Calculated properties

1. PrNb2Al20 [Fd-3m]: r2SCAN formation energy -0.2 eV/atom
2. LiZr2Ta2C3O2 [R-3m]: r2SCAN bulk modulus 189 GPa
3. (0001) BaPd2Sn surface [P63/mmc]: r2SCAN work function 1.4 eV
4. MnCo [Pm-3m], H_i: r2SCAN binding energy of one added H atom 0.05 eV, volume that one added H atom takes up 3.8 Å³, change of the cell's net moment with one H atom added 0.79 μB, net moment lost on adding one H atom -0.79 μB
5. (0 0 1) YRuSi surface [P4/nmm]: r2SCAN work function 2.6 eV
6. Ce2ZrO6 [P21/m]: r2SCAN volume 13 Å³/atom
7. beta-thallium triborate: G0W0 from r²SCAN (with r²SCAN's spin-orbit coupling added) calculated least direct gap by G0W0 with spin-orbit coupling 6.75 eV, calculated excess of the least direct gap over the band gap by G0W0 with spin-orbit coupling 0.21 eV
8. Be3As2 (beryllium arsenide) [I-42d]: the study of doping limits (r²SCAN, against HSE06's band edges) p-type doping limit above the valence-band top -0.52 eV, n-type doping limit below the conduction-band bottom 0.86 eV